Calculated properties

r2SCAN run on tetragonal B2Fe3 in P4/mbm, no. 127, (201) surface finished: workfunction = 5.0 eV
r2SCAN run on orthorhombic BeCo3Si2 in Cmmm, no. 65, (111) surface finished: workfunction = 4.7 eV
r2SCAN run on Zr4NbGe3 in I4/mcm, (411) surface finished: workfunction = 3.7 eV
r2SCAN run on monoclinic Ag3O6PbZn2 in C2/m, no. 12, (13-1) surface finished: workfunction = 5.8 eV